{"formula": "Ba2IrAgC", "sg": "P4/mmm", "xc": "MACE-MPA-0 (machine-learned potential)", "softest optical mode frequency at q = 0 (negative if unstable) [cm⁻¹]": 32.41}
{"formula": "W3Rh", "sg": "Fm-3m", "xc": "LDA", "softest optical mode frequency at q = 0 (negative if unstable) [cm⁻¹]": -61.04}